First-principles data

Q: What does r2SCAN+rVV10 give for the band of the symmetric O-H stretch of hydrogen-bonded OH2 bonded to La (one mode per cell) at the reacting site before the step La-O-H* + HfCl4 → La-O-HfCl3* + HCl (earlier: LaCp3 binds at O-H and loses Cp as CpH, then H2O replaces the grafted group's Cp with OH, releasing CpH (twice)) on α-cristobalite SiO2(101) with 4.9 single silanols per nm² (1.6 nm² cell) (remark: other bonds also changed, which the equation doesn't show)?
A: The mean internuclear distance r of the bonds taking part in the stretch is 0.973 Å, the Cartesian interatomic force constant along the bond is 44.5 eV/Å² and the HB length (H...O) is 2.02 Å.

Q: What does rev-vdW-DF2 give for the band of the C-C stretch of CH3 bonded to C (mixed with the N-C stretch of CH2 bonded to C and N; N-C stretch of CH3 bonded to N; the 2nd highest in wavenumber of 3 such; one mode per cell) at the reacting site after the step Hf(NEtMe)4 → Hf(NEtMe)3* + NEtMe* on unpassivated Si(100) reconstructed into asymmetric dimers with p(2×2) periodicity (1.2 nm² cell) (remark: the product may have lower forms)?
A: The mean internuclear distance r of the bonds taking part in the stretch is 1.528 Å.